Simulation summary

When Ti(cyclo[CCHCHCHCH])Cl3 adsorbed on N/Ti-terminated TiN(100) is calculated with rev-vdW-DF2, the total net Bader charge summed over the adsorbate atoms is -1.22 e, the work function change upon adsorption at one adsorbate per 1.07 nm² is 1.32 eV and the maximum harmonic vibrational wavenumber of the adsorbate is 3113 1/cm. We ran CCSD(T)//ωB97X-D3(BJ) on gaseous Si(allyl)F3 (name: (allyl)trifluorosilane) (remark: not checked against measurements; the ion is at best metastable) and found that its EA_ad is -0.83 eV and its E(neutral) − E(anion) at the anion's equilibrium geometry is 2.52 eV. We ran rev-vdW-DF2 on PH₃/RuAl(110), clean surface (coverage 1.00 per nm², reacted: split into PH (on Ru) and 2 × H (on Ru), 2 P-H bonds opened) (remark: the same calculation in r2SCAN+rVV10 missed its lab check; other products may be lower) and found that its reactive adsorption energy E_ads vs. gas-phase adsorbate (more negative = stronger binding) is -3.16 eV. When HfCl4 adsorbed on bare Si(100), with buckled dimers (p(2×2)) (coverage 0.85 per nm², reacted: split into HfCl2 (on Si) and 2 × Cl (on Si), 2 Hf-Cl bonds opened) is calculated with rev-vdW-DF2//r²SCAN+rVV10 (remark: the same calculation in r2SCAN+rVV10 missed its lab check; other products may be lower), the reactive adsorption energy E_ads vs. gas-phase adsorbate (more negative = stronger binding) is -2.10 eV. When a missing gallium atom (v(Ga)) in zincblende gallium(III) phosphide (F4̄3m) (charge -3, atom: P with 3 Ga at 2.31 to 2.32 Å, 2.1 Å from the defect) is calculated with r²SCAN ΔSCF (remark: such values missed their lab check, which had only other elements), the P 2p binding energy shift with respect to the pristine bulk is -1.65 eV, the initial-state P 2p binding-energy shift with respect to the pristine crystal is -1.65 eV and the core-hole screening component of the phosphorus 2p XPS chemical shift vs. the defect-free crystal is 0.00 eV. When single silver adatom on a suspended hexagonal SiO₂ bilayer without defects is calculated with HSE06+rVV10 on r²SCAN+rVV10 geometries (remark: not checked against measurements), the cross-layer diffusion barrier starting at the landing site is 0.66 eV and the permeation barrier across the sheet, referenced to the lowest-energy site is 0.63 eV. We ran r²SCAN+rVV10 on wurtzite Al0.67Sc0.33N with Zn on 18.8% of the cation sites and compensating vacancies on 6.25% of the N sites (stress-free, one quasi-random Al23Sc16Zn9N45 cell) (remark: not checked against measurements) and found that its a is 3.335 Å and its unit-cell edge c is 4.963 Å. When the gas-phase reaction SiCl3(CH2CH2CH3) + Si(O)(OSiH3)3 → SiCl3(CH2CHCH3) + Si(OH)(OSiH3)3 (second reactant: a molecular model of a non-bridging oxygen, which is an Si-O radical; surface modeled: silica) is calculated with PBE0-D3(BJ)//ωB97X-D3(BJ) (remark: not checked against measurements), the reaction enthalpy ΔHr (298 K) is -107.4 kJ mol⁻¹.